Simulation summary

| Compound | Symmetry | System | measured | Theory | Calculated energy gap [eV] |
|---|---|---|---|---|---|
| rhombohedral CsGeBr3 | R3m | on the r2SCAN+rVV10 structure | - | G0W0 from r2SCAN, plus r2SCAN's shift by spin-orbit coupling | 2.15 |
| cubic spinel CdCr2O4 | - | - | - | r2SCAN0 | 5.23 |
| perovskite BaSnO3 | - | - | band gap = 2.99 eV (cubic perovskite, single crystal, 298 K, indirect, melt-grown, undoped, optical absorption) | HSE06 hybrid DFT | 2.59 |
| andradite (Ca3Fe2Si3O12) | - | - | - | r2SCAN meta-GGA | 1.97 |
| tetragonal BaO2 | I4/mmm | - | - | r2SCAN0 | 4.74 |
| rhombohedral B4C | R-3m | with r2SCAN cell and atomic positions | band gap = 2.09 eV (boron carbide, exact stoichiometry not stated; later revised value) | DD-r2SCANH | 2.60 |
| orthorhombic AlOCl | Pmmn | - | - | r2SCAN meta-GGA | 6.62 |
| rhombohedral NaInSe2 | R-3m | - | - | vdW-DF2 | 0.49 |